Simulation summary

| compound | symmetry | system | functional | remark | result |
|---|---|---|---|---|---|
| AlGa2N2As | Imm2 | - | MACE-MPA-0 (machine-learned potential) | doubtful: it relaxed to a cell whose proportions differ from the given one's by over 8% | shear modulus (Hill average) 43.50 GPa; Young's modulus (Hill average) 113.7 GPa; Poisson's ratio (Hill average) 0.306; Vickers hardness (empirical estimate) 6.569 GPa; longitudinal speed of sound in a polycrystal 5.543 km/s; transverse speed of sound in a polycrystal 2.928 km/s |
| La6SnGe | P4/mmm | neutral Ge vacancy, 32-atom cell | r2SCAN | - | density of states within about 0.4 eV of the Fermi level 1.180 states/eV per atom |
| ordered InP0.2As0.8 (1 0 0) | Imm2 | 8.5-Å-thick slab | mBEEF | - | electron affinity 4.1 eV |
| Ru2Al3 | I4/mmm | In substituting for Ru, 1 in 10 | revTPSS | - | density of states within about 0.4 eV of the Fermi level 0.293 states/eV per atom |
| InCuSrS3 | P21/m | - | HSE06 | - | volume 22 Å³/atom |
| Cu2Zr2P3 | P-1 | - | r2SCAN | - | lattice constant a 3.674 Å; lattice constant b 7.001 Å; lattice constant c 9.218 Å |
| HgCd4STe4 | R3m | - | HSE06 | - | calculated smallest direct gap 0.724 eV |
| HfIrCoAl | F-43m | (110) surface, 4.3 Å film | LDA | - | density of states within about 0.2 eV of the Fermi level 0.550 states/eV per atom; largest spin moment on one atom 0.000 μB |